Computed values

According to HISS, Nb5Si3 [I4/mcm] (+3% uniaxial strain along [100], other dimensions held) has a calculated band gap of 0.00 eV. In the lab, unstrained Nb5Si3 (I4/mcm) shows a band gap of 0 eV (metallic, no gap).
According to DFT-HSE06, orthorhombic ordered Rb₀.₅K₀.₅C [Pmm2, No. 25] has a density of 2.301 g/cm³ and a mean distance to the nearest neighbour of 2.149 Å.
At the evGW0@r2SCAN level, rhombohedral CS₁₄ [R-3m, No. 166] (at p = 2 GPa) shows a calculated smallest direct gap of 4.378 eV.
According to DFT-PBEsol, trigonal CaSn₂S₃ [P-3m1, No. 164] (remark: without LO-TO splitting) has a highest zone-center phonon of 255 cm-1.
At the DFT-r2SCAN level, trigonal TlNiInF₆ [P312, No. 149] shows an elastic constant C44 of 13.89 GPa, a largest spin moment on one atom of 1.756 μB, a Poisson's ratio (Hill average) of 0.349, a longitudinal speed of sound in a polycrystal of 3.320 km/s, a transverse speed of sound in a polycrystal of 1.600 km/s and an elastic Debye temperature of 207.5 K.
At the DFT-HSE06 level, BaCa3Rh6Cu2 [R3m] shows a formation energy of -0.32 eV/atom.
At the LAK level, trigonal K₂SrPbGe₂O₇ [P3, No. 143] shows a volume of 18.3 Å³/atom.
At the PBEsol+D3(BJ) level, trigonal Al₄TeSe₂S [P3m1, No. 156] shows an electron effective mass of 0.47 m_e.
According to optB88-vdW, K2SrSb2O7 [I4/mmm] has an elastic constant C44 of 31.51 GPa, a Poisson's ratio (Hill average) of 0.255, a longitudinal speed of sound in a polycrystal of 5.694 km/s, a transverse speed of sound in a polycrystal of 3.268 km/s and an elastic Debye temperature of 438.7 K.
According to r2SCAN+rVV10, BaFe4O7 [P63/m] (remark: not the ground state) has a largest spin moment on one atom of 4.103 μB.
At the MACE-MPA-0+D3(BJ) (machine-learned potential) level, rhombohedral AgGaS₂ [R-3m, No. 166] (shear strain of +0.75% between the [11-20] and [1-100] directions) shows an energy relative to the unstrained cell of 0.099 meV/atom and a shear stress of 0.212 GPa.
At the evGW0@r2SCAN level, monoclinic TiGeO₄ [C2/m, No. 12] shows an onset of strong absorption (10 per μm) of 5.659 eV, a reflectance at 589 nm of 11.75 %, a refractive index at 589 nm of 2.043, an extinction coefficient at 589 nm of 0.000, a refractive index at 193 nm of 2.615 and an extinction coefficient at 193 nm of 0.965.
According to SevenNet-0 (machine-learned potential), rhombohedral InTlF₆ [R-3, No. 148] has a shear modulus (Hill average) of 15.49 GPa, a Young's modulus (Hill average) of 36.56 GPa, an elastic constant C11 of 33.61 GPa, an elastic constant C12 of 0.23 GPa, an elastic constant C13 of 18.86 GPa and an elastic constant C33 of 48.42 GPa.
At the SevenNet-l3i5 (machine-learned potential) level, tetragonal Pb₂ZrO₄ [I4/mmm, No. 139] shows a volume of 16.3 Å³/atom.
According to HSE06+D3(BJ), monoclinic C₈H₈BrNO₂ [P2₁, No. 4] (at p = 1 GPa) has a calculated band gap of 3.34 eV.
At the SOGGA level, monoclinic Mn₄P₃ [C2/m, No. 12] shows a magnetic moment of 1.25 μB/atom.
According to MACE-MPA-0 (machine-learned potential), tetragonal Co₂WAl₃ [P-4m2, No. 115] has a shear modulus (Hill average) of 54.34 GPa, a Young's modulus (Hill average) of 144.7 GPa, an elastic constant C11 of 234.1 GPa, an elastic constant C12 of 105.9 GPa, an elastic constant C13 of 94.96 GPa and an elastic constant C33 of 227.3 GPa.
At the DFT-PBEsol level, orthorhombic La₂Lu₂SiGeO [Cmmm, No. 65] shows a density of states within about 0.4 eV of the Fermi level of 0.725 states/eV per atom and an energy relative to the I4mm order of 0.270 meV/atom.
At the DSH+SOC level, gamma-TeO₂ (-2% uniaxial deformation along [001]) shows an onset of strong absorption (10 per μm) of 5.500 eV, a reflectance at 589 nm of 12.04 %, a refractive index at 589 nm of 2.062, an extinction coefficient at 589 nm of 0.000, a refractive index at 193 nm of 2.691 and an extinction coefficient at 193 nm of 0.971. In the lab, unstrained TeO2 (phase not stated) shows a refractive index of 2.26 (single crystal, at 630 nm, anomalous Bragg diffraction geometry).
At the MACE-MPA-0 (machine-learned potential) level, tetragonal YGaSnSi [P4/mmm, No. 123] (+1% (110) biaxial strain) shows an energy relative to the unstrained cell of 1.409 meV/atom and a mean in-plane stress, positive in tension of 1.050 GPa.
At the PET-OMat-S (machine-learned potential) level, La3PbN2 [I4/mmm] shows a formation energy of -1.11 eV/atom.
At the rev-vdW-DF2 level, monoclinic VCl₃ [C2/c, No. 15] (at p = 2 GPa) shows a density of 2.933 g/cm³, a mean distance to the nearest neighbour of 2.223 Å and a mean distance from the V site to its 4 nearest neighbours of 2.281 Å. As measured, VCl3 (R-3) at ambient pressure has a density of 2.82 g/cm³ (293 K, pyknometry).
According to DFT-r2SCAN, monoclinic MnCoPt₆Ni₆ [Cm, No. 8] has a formation energy of -0.08 eV/atom.
According to rev-vdW-DF2, orthorhombic CN₆O [Pnma, No. 62] (+2.25% (001) biaxial strain) (remark: doubtful) has an electron effective mass of 3.36 m_e.